{"compound": "CoMn5(PO4)6", "space_group": "#1", "method": "HSE06", "max abs(m) in Mn atomic spheres [Bohr magnetons]": 4.29, "max abs(m) in Co atomic spheres [Bohr magnetons]": 3.12, "max abs(m) in O atomic spheres [Bohr magnetons]": 0.11}
{"compound": "Ca2PdAuN", "space_group": "#123", "method": "HSE06", "max abs(m) in N atomic spheres [Bohr magnetons]": 0.25, "max abs(m) in Pd atomic spheres [Bohr magnetons]": 0.21}
{"compound": "Mn2O3Br", "space_group": "#62", "method": "HSE06", "max abs(m) in Mn atomic spheres [Bohr magnetons]": 3.37}
{"compound": "CaCdUF8", "space_group": "#119", "method": "HSE06", "max abs(m) in U atomic spheres [Bohr magnetons]": 1.72}